DFT results

## the gas-phase dissociation AlMe(NCO) → AlMe + NCO
ωB97M-V//ωB97X-D3(BJ) results
remark: not checked against measurements
bond dissociation energy at 0 K: 3.61 eV

## Hf<sub>0.5</sub>Zr<sub>0.5</sub>O<sub>2</sub>, tetragonal, S.G. P42/nmc, 9.38% of cation sites occupied by Si, fully relaxed, single Zr<sub>15</sub>Hf<sub>14</sub>Si<sub>3</sub>O<sub>64</sub> SQS
LDA results
remark: the same calculation in r2SCAN+rVV10 missed its lab check; the tetragonal cell is distorted, and is tetragonal only on average
energy relative to the polar Pca21 phase: -61.9 meV per formula unit

## gaseous CrS, name: chromium monosulfide
ωB97X-D3(BJ) results
Hirshfeld charge on the Cr atom: 0.39 e
Hirshfeld charge on the S atom: -0.39 e
Hirshfeld spin population on the Cr atom: 4.60
Hirshfeld spin population on the S atom: -0.60

## surface reaction CH<sub>3</sub>CH(CH<sub>3</sub>)NCHCNC(CH<sub>2</sub>)CH<sub>2</sub>_ads → CH<sub>3</sub>CH(CH<sub>2</sub>)NCHCNC(CH<sub>2</sub>)CH<sub>2</sub>_ads + H_ads on single-crystal Ni(111)
harmonic transition-state theory on r2SCAN+rVV10//rev-vdW-DF2 results
remark: the same calculation in rev-vdW-DF2 missed its lab check on barriers; its magnetic state may differ from rev-vdW-DF2's
log10 of the forward rate constant in s⁻¹ (200 °C): 5.9
log10 of the forward rate constant in s⁻¹ (300 °C): 7.0
log10 of the forward rate constant in s⁻¹ (400 °C): 7.9
log10 of the backward rate constant in s⁻¹ (300 °C, per site at unit coverages): 6.5

## gas-phase dissociative ionization e⁻ + WO2(NMe2) → WO(NMe2) + O⁺ + 2 e⁻
ωB97M-V//ωB97X-D3(BJ) results
remark: not checked against measurements
thermochemical threshold energy at 0 K: 21.23 eV

## polar o-phase (Pca21) HfO<sub>2</sub> (001) film with 6 layers of metal ions and vacuum on both sides, 1 HF added per 26 Å² cell on each of the two surfaces, polar c axis, (+) and (−) faces those of the as-cut slab
HSE06 on r2SCAN+rVV10 geometries results
remark: not checked against measurements; the film left that phase as it relaxed, and what it became depends on the search; rough, as the bare film leaves this phase
energy change from the bare film (per HF taken up, negative if favorable): -1.933 eV

## one H atom on free-standing monolayer 1H-WS2 with one S vacancy in the upper face, where it lands from above
r2SCAN+rVV10 results
computed gap between the filled and empty levels at Γ (in a periodic sheet of 80 atoms): 0.58 eV

## amorphous SiO2 with 4.1 OH per nm², reaction [C2H3O2]* + TiCl4 → Cl* + [C2H3O2]TiCl3 at a full inhibitor layer of acetic acid (bound by AcOH + OH* → C2H3O2* + H2O; 3.4 per nm²), 1.45 nm² cell
r2SCAN+rVV10 results
remark: an unconfirmed saddle; one patch of a glass that a learned potential made; the slab has a lower form
reacting Ti-O distance at the transition state: 2.55 Å
reacting Cl-Si distance at the transition state: 2.61 Å
reacting Ti-Cl distance at the transition state: 2.36 Å
reacting O-Si distance at the transition state: 2.01 Å

## one N atom replacing one O atom in amorphous In-Ga-Zn oxide (In:Ga:Zn atomic ratio 5:1:3), O site, originally CN = 4 with r(Zn–O) = 1.91, 1.98 Å and r(In–O) = 2.16, 2.23 Å
HSE06 results
remark: a learned potential made the glass; not checked against measurements, and a related check on crystals missed; a single hole may be bound too weakly; one site in one model
transition level below conduction band (+1/0): 0.51 eV
transition level below conduction band (0/-1): 1.16 eV
transition level above valence band (+1/0): 1.55 eV
transition level above valence band (0/-1): 0.90 eV

## gas-phase reaction Sn(NEtMe)4 + HF → SnF(NEtMe)3 + HNEtMe
r2SCAN-D4//PBE0-D3(BJ) results
remark: not checked against measurements
reaction enthalpy at 298 K: -83.4 kJ/mol

## GaF<sub>3</sub>(01-12) (6-fold coordinated site), reaction Ga(hfac)* + 2 F* → Ga vacancy + GaF2(hfac)(g) at a top Ga atom (originally bonded to 6 F), 2.01 nm² surface cell
RPBE//r2SCAN+rVV10 results
remark: not checked against measurements
desorption energy of the etch product: 0.85 eV

## free-standing (001) slab of monoclinic (P21/c) ZrO<sub>2</sub> with 8 cation layers, each surface carrying 2 added H<sub>2</sub>O per 27 Å²
one-shot HSE06 on r2SCAN+rVV10 orbitals and geometries results
remark: not checked against measurements; sensitive to the arrangement of H
change in ionisation energy from the bare film (from the bulk band edge, mean of both faces): -1.20 eV

## CF<sub>2</sub>/Cu<sub>2</sub>O(111), clean surface, intact molecule, surface coverage 0.81 nm^-2
r2SCAN+rVV10 results
remark: at best metastable, as a reacted form is lower in r2SCAN+rVV10
deformation energy of the surface: 0.83 eV
deformation energy of the adsorbate: 0.04 eV
interaction energy of the deformed adsorbate and surface: -3.02 eV
nonlocal dispersion term of the adsorption energy: -0.19 eV
zero-point energy change on adsorption: 0.07 eV
highest harmonic wavenumber of the adsorbate: 1128 cm-1

## single gas-phase pair of neutral Be and Ti atoms, lowest electronic state found, relative to the separated-atom limit
scalar-relativistic ωB97M-V results
remark: not checked against measurements
interaction energy (2.2 Å apart): 0.124 eV

## splitting of chemisorbed SiH<sub>3</sub>Cl into adsorbed SiH<sub>2</sub>Cl and a hydrogen adatom on Si-terminated Mo<sub>5</sub>Si<sub>3</sub>(110)
harmonic transition-state theory on rev-vdW-DF2 results
remark: this method missed its lab check on barriers; the barrier may be too low, as DFT didn't follow the whole path; it probably has a faster way to split
log10 of the forward rate constant in s⁻¹ (200 °C): 12.7
log10 of the forward rate constant in s⁻¹ (300 °C): 12.7
log10 of the forward rate constant in s⁻¹ (400 °C): 12.7
log10 of the backward rate constant in s⁻¹ (300 °C, per site at unit coverages): 6.4
log10 of the reaction probability per collision from the gas (300 °C): 0.0

## Si0.5Ge0.5(100)-(2×1), with one H on each dimer atom versus amorphous SiO2 with 4.1 OH per nm², initial uptake of tricarbonyl(trimethylenemethane)ruthenium after the inhibitor (dimethylamino)trimethylsilane (100 Pa; a layer with a one-molecule gap in each cell wherever it stays), gas-phase precursor at a pressure of 10 Pa
transition-state theory on r2SCAN+rVV10 (no better than guessing on published processes) results
remark: this method missed its lab check on sticking probabilities; first steps on ideal surfaces, not a film's selectivity; one patch of a glass that a learned potential made; the reference surface relaxed to a lower form; the slab has a lower form; this approach missed its lab check on selectivity; uptake on H-terminated SiGe is rough; uptake on SiO2 is rough
log10 of the uptake rate on H-terminated SiGe over that on SiO2 (150 °C): 0.4

## amorphous Al2O3 with 7.2 OH per nm², Mo(CO)6 adsorbed on a full inhibitor layer of butylamine (bound by BuNH2 + OH* → C4H10N* + H2O; 3.6 per nm²), 1.11 nm² cell
HSE06-D3(BJ)//r2SCAN+rVV10 results
remark: not checked against measurements; one patch of a glass that a learned potential made; the slab has a lower form
molecular adsorption energy (negative if bound): -0.49 eV

## clean (110)-oriented RuAl surface, surface Al atom (bonded to 6 Ru and 2 Al, and to Cl and Mo of the adsorbate; level with the adsorbate-free surface's top heavy atom) beside reacted MoCl5 (split into Cl4Mo (on Al and Ru) and Cl (on Al and Ru)), surface concentration Γ = 1.00 nm⁻²
PBEsol ΔSCF on r2SCAN+rVV10 geometries results
remark: its lab check passed, but had no case like this; other products may be lower
core-level Al 2p3/2 binding-energy shift (relative to the substrate's own line): 0.62 eV

## initially bare Mo(100), after adsorbing 15.2 F per nm², reaction F(g) → F(surface), 0.79 nm² cell
r2SCAN+rVV10 results
remark: this method missed its lab check; r2SCAN+rVV10's magnetism here may be an artefact
mean reaction energy (from zero up to this coverage): -5.11 eV

## α-PbO2-type TiO2 with 2 Er for Ti and 1 O vacancy in 8 formula units, lowest arrangement found, stress-free
LDA results
remark: the same calculation in r2SCAN+rVV10 missed its lab check; the α-PbO2-type cell is probably only metastable; the α-PbO2-type cell is partly reconstructed; these methods wrongly put other TiO2 phases below rutile; the α-PbO2-type cell's phonons weren't tested
energy relative to the rutile phase: -123.9 meV per formula unit

## polar orthorhombic (Pca21) HfO2 with Al on 3.12% of the cation sites and Ta on 3.12% of the cation sites, stress-free, one quasi-random Hf30AlTaO64 cell
HSE06 on r2SCAN+rVV10 geometries results
remark: not checked against measurements
computed band gap (counting any defect levels): 5.30 eV

## amorphous In-Ga-Zn oxide (In:Ga:Zn = 2:1:2), In atom (neighbours O at 2.07, 2.10, 2.14, 2.16 and 2.24 Å; nearest metal In at 3.28 Å; 3.49 Å from the defect) at an O vacancy (charge +1; the missing O was bonded to 2 In, 1 Ga and 1 Zn; nearest metals Zn at 1.9 Å, In at 2.2 Å, Ga at 2.4 Å, In at 2.6 Å and Zn at 3.1 Å)
r2SCAN results
remark: not checked against measurements; a learned potential made the glass; it may ionize in a larger cell; this method's Ga and In couplings were 30 to 70% too small in two measured radicals; the isotropic part lacks core polarization; this form is never the stable one in HSE06
isotropic ¹¹⁵In hyperfine coupling: 123 MHz
principal ¹¹⁵In hyperfine value (smallest in size): 122 MHz
principal ¹¹⁵In hyperfine value (middle in size): 123 MHz
principal ¹¹⁵In hyperfine value (largest in size): 124 MHz

## yttrium-doped wurtzite Al<sub>0.75</sub>Sc<sub>0.25</sub>N (2.08% of cation sites), fully relaxed, single Al<sub>35</sub>Sc<sub>12</sub>YN<sub>48</sub> SQS
HSE06 results
remark: not checked against measurements
lattice constant a: 3.234 Å
lattice constant c: 5.014 Å

## the gas-phase dissociative electron attachment e⁻ + BuPO3H2 → nBu + PO(OH)2⁻, parent molecule: butylphosphonic acid
ωB97M-V//ωB97X-D3(BJ) results
remark: not checked against measurements
thermochemical threshold energy at 0 K: 1.48 eV

## clean Si(001)-(2×1), reaction SiH4(g) → SiH3* + H* (dissociative adsorption; SiH3 goes to the Ge atom and H to the Si atom) at neighbouring atoms of two dimers in one row (bare Si and bare Ge), 2.36 nm² surface cell
HSE06-D3(BJ)//r2SCAN+rVV10 results
remark: not checked against measurements; a state with two lone dangling bonds may have a lower, spin-polarized form
reaction energy (from the separated reactants to the product): -1.82 eV

## non-crystalline InGaZnO<sub>4</sub> formed by cooling at 3 kelvin per picosecond, O atom (bonded to 1 In, 1 Ga and 2 Zn; 2.79 Å from the defect) at interstitial H (charge -1; as H on metal; nearest metals Zn at 1.7 Å, In at 1.8 Å, In at 2.8 Å, Ga at 3.3 Å and Zn at 3.5 Å)
r2SCAN results
remark: such values missed their lab check; a learned potential made the glass; usually not the lowest form at this charge
quadrupole coupling C_Q of ¹⁷O: -2.98 MHz
field-gradient asymmetry η: 0.87

## amorphous In-Ga-Zn oxide (In:Ga:Zn = 1:4:1), Ga atom (bonded to 4 O at 1.81 to 1.86 Å), defect-free, quenched sample 2
r2SCAN with semicore states results
remark: such values missed their lab check; a learned potential made the glass
quadrupole coupling C_Q of ⁷¹Ga: -11.1 MHz

## the reaction Nb(CH3)3Cl2* → Nb(CH3)2Cl2* + CH3* on Si-terminated NbSi2(10-12)
harmonic transition-state theory on RPBE//rev-vdW-DF2 results
log10 of the reaction probability per collision from the gas (300 °C): -13.9

## Si2N2O (space group Cmc21), Al on Si's site next to a vacancy of O, charge +1, C1 symmetry, atom: the defect's Al, with 3 N as neighbours
RPBE at r2SCAN's lattice results
single-atom (Einstein) wavenumber (stiffest axis, with all other atoms held): 631 cm-1

## polar orthorhombic (Pca21) ZrO2 with Ca on 9.38% of the cation sites and compensating vacancies on 4.69% of the O sites, stress-free, one quasi-random Zr29Ca3O61 cell, uniform polarization reversal with oxygen crossing the cation planes, through Pbcm
PBEsol results
remark: the same calculation in r2SCAN+rVV10 missed its lab check; the polar phase is strongly distorted; includes an atom's hop to another site; real films switch at far lower fields
intrinsic coercive field from the path's steepest slope (forward): 17.6 MV/cm
intrinsic coercive field from the path's steepest slope (backward): 19.7 MV/cm

## SiH-covered Ni/Si-terminated NiSi(111), surface cell area 1.16 nm²
rev-vdW-DF2 results
remark: the surface itself rearranges
work function (11.2 per nm²): 4.71 eV
mean Bader charge per adsorbate (11.2 per nm²): 0.07 e

## gas-phase dissociation BiMe → Bi + CH3
ωB97M-V//ωB97X-D3(BJ) results
remark: not checked against measurements
bond dissociation energy at 0 K: 1.82 eV